Computed values

At the PBEsol level, a neutral Li interstitial defect in anti-CdCl2-type Cs2O (R-3m) (supercell size: 36 atoms) shows a calculated gap between filled and empty levels of 0.000 eV. According to PBEsol, a neutral K vacancy (next to 6 K and 4 Tl) in KTl (Cmce) (24-atom cell) (remark: doubtful: the moment doesn't fit the electron count, so bands are partly filled on this k-mesh) has a calculated gap between filled and empty levels of 0.000 eV. According to PBEsol, a substitutional Re impurity at the Ru site in FeSi-type RuSi (sublattice concentration 1/16) has a calculated gap between filled and empty levels of 0.000 eV. At the DD-RSH-CAM level, TiAl2Cl8 (C2/c) shows a calculated gap between filled and empty levels of 5.684 eV and a largest spin moment on one atom of 1.700 μB. According to HSE06, a substitutional C impurity at the N site (next to 3 Al and 3 In) in ordered Sc0.5In0.25Al0.25N (R3m) (sublattice concentration 1/16) has a calculated gap between filled and empty levels of 0.000 eV. According to HSE06, the neutral H vacancy (site 2 of 3) in RbCaH6N3 (C2/c) (supercell size: 44 atoms) has a calculated gap between filled and empty levels of 2.521 eV, a net spin moment of the cell of 1 μB and a largest spin moment on one atom of 0.293 μB. At the r2SCAN level, a substitutional Mg impurity at the Ga site (site 1 of 4) in Ga2AlAsSb2 (Pm) (sublattice concentration 1/8) shows a calculated gap between filled and empty levels of 0.000 eV. At the PBEsol level, a substitutional Ge impurity at the Bi site in FrRb2Au3Bi2 (R-3m) (sublattice concentration 1/8) (remark: doubtful: the moment doesn't fit the electron count, so bands are partly filled on this k-mesh) shows a calculated gap between filled and empty levels of 0.000 eV.